We ran PBEsol (partly with r²SCAN force constants) + T-matrix and Boltzmann transport on zinc replacing tin in rutile tin(IV) oxide [P4₂/mnm] (q = -2, defect density 1×10²⁰ cm⁻³, without phonon-carrier scattering, orientational average) (remark: the same calculation in r2SCAN missed its lab check on dopants that give free carriers; the defect's scattering is probably a little low; the change in the bonds probably reaches beyond the atoms calculated) and found that its κph at T = 200 K is 49.4 W/m·K, its κph at T = 400 K is 23.8 W/m·K and its κph at T = 600 K is 15.5 W/m·K.
When iridium replacing silicon in 4H-carborundum (polytype 4H, site Si_h, q = +1, N_def = 1E20 cm^-3, carrier scattering excluded, direction-averaged) is calculated with r²SCAN + T-matrix and Boltzmann transport (remark: this method missed its lab check on dopants that give free carriers; the defect's scattering is probably a little low), the κph at T = 200 K is 186 W/m·K, the κph at T = 400 K is 112 W/m·K and the κph at T = 600 K is 82.6 W/m·K.
We ran r²SCAN + T-matrix and Boltzmann transport on substitutional nitrogen in diamond (carbon) (N_defect = 1e20 cm^-3, charge state -1, free-carrier scattering omitted) (remark: this method missed its lab check on dopants that give free carriers) and found that its κph at T = 200 K is 1870 W/m·K, its κph at T = 400 K is 706 W/m·K and its κph at T = 600 K is 545 W/m·K.
We ran HSE06 (partly with r²SCAN force constants) + T-matrix and Boltzmann transport on antimony replacing silicon in zinc blende GeSi [F4̄3m] (ordered structure, +1 charge state, defect concentration 1×10²⁰ cm⁻³, electron-phonon scattering neglected) (remark: the same calculation in r2SCAN missed its lab check on dopants that give free carriers; the real, disordered material conducts heat much less well) and found that its κph at T = 200 K is 77.6 W/m·K, its κph at T = 400 K is 45.5 W/m·K and its κph at T = 600 K is 33.8 W/m·K.
When C on Ga's site in zinc-blende GaAs [F-43m] (charge +1, no free-carrier scattering, 1e20 defects/cm³) is calculated with PBEsol (partly with r²SCAN force constants) + T-matrix and Boltzmann transport (remark: the same calculation in r2SCAN missed its lab check on dopants that give free carriers; the defect's scattering is probably a little low), the κph at T = 200 K is 38.2 W/m·K, the κph at T = 400 K is 19.8 W/m·K and the κph at T = 600 K is 13.2 W/m·K.
We ran PBEsol (partly with r²SCAN force constants) + T-matrix and Boltzmann transport on barium replacing magnesium in B1 magnesium monoxide (neutral charge state, defect density 1×10²⁰ cm⁻³) (remark: the same calculation in r2SCAN missed its lab check) and found that its κph at T = 200 K is 45.8 W/m·K, its κph at T = 400 K is 27.0 W/m·K and its κph at T = 600 K is 18.7 W/m·K.
When a vacancy on O's site in β-Ga2O3 [C2/m] (threefold (two octahedral Ga neighbors) O site, charge +2, no free-carrier scattering, 1e20 defects/cm³, averaged over directions) is calculated with HSE06 (partly with r²SCAN force constants) + T-matrix and Boltzmann transport (remark: the same calculation in r2SCAN missed its lab check on dopants that give free carriers; the defect's scattering is probably a little low; a lower structure may have been missed; this charge state may not be the stable one), the κph at T = 200 K is 16.6 W/m·K, the κph at T = 400 K is 9.04 W/m·K and the κph at T = 600 K is 6.38 W/m·K.
We ran PBEsol (partly with r²SCAN force constants) + T-matrix and Boltzmann transport on phosphorus replacing indium in cubic indium monoarsenide [F4̄3m] (N_defect = 1e20 cm^-3, charge state +2, free-carrier scattering omitted) (remark: the same calculation in r2SCAN missed its lab check on dopants that give free carriers; the defect's scattering is probably a little low; the host's gap nearly or wholly closes in this functional) and found that its κph at T = 200 K is 20.9 W/m·K, its κph at T = 400 K is 10.4 W/m·K and its κph at T = 600 K is 6.75 W/m·K.